Calculated properties

* trigonal Al3Ni2 (P-3m1, no. 164), P_i, another low site, P takes a site of Al and pushes that atom out, P next to 5 Ni and 4 Al, host Al displaced off the lattice sites, 0.19 Å from the nearest ideal Al site: r2SCAN shortest P-Ni interatomic distance 2.27 angstrom, shortest P-Al interatomic distance 2.54 angstrom